Calculated properties

Calculations on the (001) face of LiNdTiO4 [P4/nmm, No. 129] with r2SCAN (remark: 4f levels left out) yield an ionization potential of 4.84 eV.

With r2SCAN, we obtain for the (10-1) face of Ca4GeN4 [P21/c, No. 14] an E_surf of 1.14 J/m2.

With r2SCAN, we obtain for the (100) face of W3Al [Pm-3n, No. 223] a workfunction of 4.51 eV.

With r2SCANh, we obtain for Sr20Au7AlO32 [I-42m, No. 121] a calculated energy gap of 2.78 eV.

With r2SCAN+rVV10, we obtain for Lu2GeO5 [C2/c] a K_0 of 80 GPa.

With r2SCAN+U, we obtain for Sr2FeO4 [I4/mmm] (remark: the magnetic order is undecided) a net magnetic moment μ of 0.57 μB/atom.

With r2SCAN, we obtain for the (201) face of CuAsSe [Pnma, No. 62] an E_surf of 0.44 J/m2.

With optB88-vdW, we obtain for Ba2Bi [I4/mmm, No. 139] a calculated density of 6.03 g cm⁻³, a decomposition energy ΔE_d (compound minus competing phases) of 9 meV atom⁻¹ and a DOS at the Fermi level of 0.57 per eV per atom.

With r2SCAN, we obtain for URu2Zn [P4/mmm, No. 123] a shear modulus G of 65 GPa and a Young's modulus (Y) of 176 GPa.

With r2SCAN, we obtain for Ti5TaC3 [C2/m, No. 12] a K_0 of 158 GPa.

With r2SCAN+rVV10, we obtain for ordered BeSnAs1.5P0.5 [C2, No. 5] a formation energy from the elements of -0.26 eV atom⁻¹.

With the study of doping limits (r2SCAN+rVV10, against HSE06's band edges), we obtain for Bi2GeTe4 [R3m, No. 160] an n-type doping limit below the CBM of 0.604 eV and a lowest Fermi level attainable by p-type doping, referenced to the VBM of 0.06 eV.